First-principles data

Compound; System; Functional; Remark; Thermochemical threshold at 0 K [eV]
gas-phase dissociative electron attachment e⁻ + Sn(hmds)(OH) → Sn(hmds) + OH⁻; hmds: bis(trimethylsilyl)amido; PBE0-D3(BJ)//ωB97X-D3(BJ); not checked against measurements; 2.29
dissociative electron attachment to gas-phase Y(OAc)₃ forming OAc⁻ and Y(OAc)₂; -; B2GP-PLYP-D3(BJ)//ωB97X-D3(BJ); not checked against measurements; 3.03
gas-phase dissociative ionization e⁻ + NiCpF → NiCp⁺ + F + 2 e⁻; -; CCSD(T)//ωB97X-D3(BJ); not checked against measurements; 12.17
gas-phase dissociative ionization e⁻ + Zr(OMe)4(PH3) → Zr(OMe)3(PH3)⁺ + OCH3 + 2 e⁻; -; r²SCAN-D4//ωB97X-D3(BJ); not checked against measurements; 9.15
dissociative electron attachment to gas-phase Mn(NH₂)(CO)₃ forming NH₂⁻ and Mn(CO)₃; -; PBE0-D3(BJ)//ωB97X-D3(BJ); "not checked against measurements; the double hybrid and the other functionals disagree"; 2.50
gas-phase dissociative ionization e⁻ + LaCl₃(thf) → LaCl₂(thf) + Cl⁺ + 2 e⁻; thf: tetrahydrofuran; ωB97M-V//ωB97X-D3(BJ); not checked against measurements; 18.69
gas-phase dissociative electron attachment e⁻ + Hf(NMe2)3(SMe) → Hf(NMe2)2(SMe) + NMe2⁻; -; B2GP-PLYP-D3(BJ)//ωB97X-D3(BJ); not checked against measurements; 3.84
the gas-phase dissociative ionization e⁻ + MoCl5(NiPr2) → MoCl4(NiPr2)⁺ + Cl + 2 e⁻; -; PBE0-D3(BJ)//ωB97X-D3(BJ); not checked against measurements; 9.06
gas-phase dissociative ionization e⁻ + SnMe3(SMe) → SnMe2(SMe)⁺ + CH3 + 2 e⁻; -; CCSD(T)//ωB97X-D3(BJ); not checked against measurements; 9.26
gas-phase dissociative electron attachment e⁻ + Co(acac)(C2H4) → Co(C2H4) + acac⁻; acac: acetylacetonato; r²SCAN-D4//ωB97X-D3(BJ); "not checked against measurements; a ground state's spin is unsure"; 2.06
gas-phase dissociative electron attachment e⁻ + Te(NEt2)(OH) → Te(NEt2)⁻ + OH; -; PBE0-D3(BJ)//ωB97X-D3(BJ); not checked against measurements; 1.03
gas-phase dissociative ionization e⁻ + Si(OMe)3(Me-amd) → Si(OMe)2(Me-amd) + OCH3⁺ (rearranged) + 2 e⁻; Me-amd: N,N'-dimethylacetamidinato; B2GP-PLYP-D3(BJ)//ωB97X-D3(BJ); not checked against measurements; 11.93
gas-phase dissociative ionization e⁻ + PtCl2(PMe3) → PtCl2⁺ + PMe3 + 2 e⁻; -; ωB97M-V//ωB97X-D3(BJ); not checked against measurements; 13.60
gas-phase dissociative ionization e⁻ + Si(OMe)3(Me-amd) → Si(OMe)3⁺ + Me-amd + 2 e⁻; Me-amd: N,N'-dimethylacetamidinato; ωB97M-V//ωB97X-D3(BJ); not checked against measurements; 10.46
gas-phase dissociative ionization e⁻ + Cu(acac)(NMe3) → Cu(acac)⁺ + NMe3 + 2 e⁻; acac: acetylacetonato; r²SCAN-D4//ωB97X-D3(BJ); "not checked against measurements; the double hybrid and the other functionals disagree"; 8.70
dissociative ionization of gaseous Nb(SiH₃)Cl₄ into Nb(SiH₃)Cl₃ + Cl⁺ + 2 e⁻ by electron impact; -; CCSD(T)//ωB97X-D3(BJ); not checked against measurements; 16.24
gas-phase dissociative ionization e⁻ + VH(vinyl)3 → VH(vinyl)2 + C2H3⁺ + 2 e⁻; -; CCSD(T)//ωB97X-D3(BJ); "not checked against measurements; some of this molecule's thresholds have a large triples correction"; 11.01
gas-phase dissociative electron attachment e⁻ + Ti(NHMe)(NMe2)3 → Ti(NHMe)(NMe2)2 + NMe2⁻; -; ωB97M-V//ωB97X-D3(BJ); not checked against measurements; 2.75
FeH(CO)₂⁻ + CO channel of dissociative attachment to FeH(CO)₃ in the gas phase; -; CCSD(T)//ωB97X-D3(BJ); "not checked against measurements; some of this molecule's thresholds have a large triples correction"; -0.01
gas-phase dissociative ionization e⁻ + SiCl2(NEt2) → SiCl(NEt2) + Cl⁺ + 2 e⁻; -; CCSD(T)//ωB97X-D3(BJ); not checked against measurements; 15.52
gas-phase dissociative electron attachment e⁻ + Hf(OMe)3(OSiMe3) → Hf(OMe)2(OSiMe3)⁻ + OCH3; -; r²SCAN-D4//ωB97X-D3(BJ); not checked against measurements; 4.58
gas-phase dissociative ionization e⁻ + TiH(vinyl)3 → Ti(vinyl)3⁺ + H + 2 e⁻; -; ωB97M-V//ωB97X-D3(BJ); not checked against measurements; 8.59
gas-phase ion-pair formation e⁻ + AsCl2(OiPr) → AsCl(OiPr)⁺ + Cl⁻ + e⁻; -; CCSD(T)//ωB97X-D3(BJ); not checked against measurements; 7.34
gas-phase dissociative ionization e⁻ + Te(NMe2)2 → Te(NMe2) + NMe2⁺ (rearranged) + 2 e⁻; -; r²SCAN-D4//ωB97X-D3(BJ); not checked against measurements; 7.46
gas-phase dissociative electron attachment e⁻ + MnCp(CO)(NCMe) → MnCp(CO)⁻ + MeCN; NCMe: acetonitrile; B2GP-PLYP-D3(BJ)//ωB97X-D3(BJ); "not checked against measurements; a ground state's spin is unsure; spin-contaminated"; 0.14
gas-phase dissociative ionization e⁻ + GeH(NMe2) → GeH + NMe2⁺ (rearranged) + 2 e⁻; -; B2GP-PLYP-D3(BJ)//ωB97X-D3(BJ); not checked against measurements; 9.13
gas-phase dissociative ionization e⁻ + TiCp(NMe2) → Ti(NMe2) + Cp⁺ + 2 e⁻; -; CCSD(T)//ωB97X-D3(BJ); "not checked against measurements; a ground state's spin is unsure"; 13.02
gas-phase electron-impact dissociative ionization e + AsCl₂(NiPr₂) → AsCl₂⁺ + NiPr₂ + 2e; -; PBE0-D3(BJ)//ωB97X-D3(BJ); not checked against measurements; 11.11
gas-phase dissociative electron attachment e⁻ + TeMe(NEt2) → Te(NEt2) + CH3⁻; -; r²SCAN-D4//ωB97X-D3(BJ); not checked against measurements; 1.92
the gas-phase ion-pair formation e⁻ + BBr3(thf) → BBr2(thf)⁺ + Br⁻ + e⁻; thf: tetrahydrofuran; CCSD(T)//ωB97X-D3(BJ); not checked against measurements; 5.85
NbF₄⁻ + t-Bu channel of dissociative electron attachment to gas-phase Nb(tBu)F₄; -; ωB97M-V//ωB97X-D3(BJ); not checked against measurements; 0.30
the gas-phase dissociative ionization e⁻ + IrCp(CO)(thf) → IrCp(CO)⁺ + THF + 2 e⁻; thf: tetrahydrofuran; B2GP-PLYP-D3(BJ)//ωB97X-D3(BJ); not checked against measurements; 8.28